Within r²SCAN+rVV10, a (010)-oriented Mg₂HgTe₃ surface (space group Cc, no. 9) is found to have a surface energy of 0.36 J/m2. a (111)-oriented Li₂PtIn surface (space group F-43m, no. 216) was studied in r²SCAN+rVV10, where its surface energy equals 0.97 J/m2. a (101)-oriented barium calcium tungstate surface (space group I4/m, no. 87) was studied in r²SCAN+rVV10, where its surface energy equals 1.35 J/m2. Within DFT-r2SCAN, the (111) surface of BaCu3Se3 (space group Pm-3n) is found to have a surface energy of 0.32 J/m2. a (102)-oriented Ti₃NbO₈ surface (space group P2/m, no. 10) was studied in r²SCAN+rVV10, where its surface energy equals 0.93 J/m2. a (100)-oriented Sr₂CuGa₇ surface (space group P-4m2, no. 115) was studied in DFT-r2SCAN, where its surface energy equals 0.86 J/m2. Within r²SCAN+rVV10, the (21-30) surface of hexagonal antiperovskite Ba3SbN (space group P63/mmc) (remark: perhaps lowered by a distortion) is found to have a surface energy of 0.67 J/m2. Within r²SCAN+rVV10, the (211) surface of Ga4GeSb2Te (space group I-42m) is found to have a surface energy of 0.77 J/m2. a (11-21)-oriented InAlS₃ surface (space group P6₁, no. 169) was studied in r²SCAN+rVV10 (remark: may be polar), where its surface energy equals 0.69 J/m2. a (411)-oriented potassium thioantimonate surface (space group I-43m, no. 217) was studied in r²SCAN+rVV10 (remark: may be polar), where its surface energy equals 0.50 J/m2. a (201)-oriented GeSiSe₃ surface (space group C2/m, no. 12) was studied in r²SCAN+rVV10, where its surface energy equals 0.25 J/m2. a (102)-oriented BaZn surface (space group Pnma, no. 62) was studied in DFT-r2SCAN, where its surface energy equals 0.48 J/m2. The (20-1) surface of GeMoO4 (space group C2/m) was studied in DFT-r2SCAN, where its surface energy equals 1.17 J/m2. a (10-17)-oriented ilmenite-type sodium niobate surface was studied in r²SCAN+rVV10, where its surface energy equals 0.70 J/m2. The (10-11) surface of Sr3Ta2O8 (space group R-3m) was studied in DFT-r2SCAN, where its surface energy equals 1.13 J/m2. Within DFT-r2SCAN, a (310)-oriented spinel zinc thioaluminate surface is found to have a surface energy of 0.71 J/m2.